compound  space group  case  measured  theory  result
Li2OsSi3  P63/mmc  -  -  r2SCAN meta-GGA  volumetric mass density 5.60 g/cm^3; energy relative to competing phases 79 meV atom⁻¹; cohesive energy (E_coh) 4.51 eV atom⁻¹; D(E_F) 0.50 per eV per atom
alpha-manganese(II) orthogermanate  -  -  density = 4.79 g/cm³ (α, olivine type, X-ray density)  r2SCAN meta-GGA  volumetric mass density 4.84 g/cm^3; energy relative to competing phases 15 meV atom⁻¹; cohesive energy (E_coh) 5.00 eV atom⁻¹
RbSrTaO4  P4/nmm  -  -  r2SCAN meta-GGA  volumetric mass density 6.39 g/cm^3; energy relative to competing phases 3 meV atom⁻¹; cohesive energy (E_coh) 6.11 eV atom⁻¹
AuSnF8  P-1  no spin  -  r2SCAN meta-GGA  volumetric mass density 5.46 g/cm^3; cohesive energy (E_coh) 3.15 eV atom⁻¹
Ba2I2O  Ibam  -  -  r2SCAN+rVV10  volumetric mass density 5.10 g/cm^3; energy relative to competing phases -40 meV atom⁻¹; cohesive energy (E_coh) 4.55 eV atom⁻¹
Be14Ni3Sc2  R-3m  -  -  r2SCAN meta-GGA  volumetric mass density 3.46 g/cm^3; energy relative to competing phases 5 meV atom⁻¹; cohesive energy (E_coh) 4.25 eV atom⁻¹; D(E_F) 0.30 per eV per atom
Pd4SbTe7  P3m1  -  -  r2SCAN meta-GGA  volumetric mass density 7.99 g/cm^3; energy relative to competing phases 11 meV atom⁻¹; cohesive energy (E_coh) 3.23 eV atom⁻¹; D(E_F) 0.31 per eV per atom
half-Heusler MgNiSb  F-43m  -  -  DFT (PBE)  volumetric mass density 6.02 g/cm^3; energy relative to competing phases -105 meV atom⁻¹; cohesive energy (E_coh) 3.39 eV atom⁻¹; D(E_F) 0.50 per eV per atom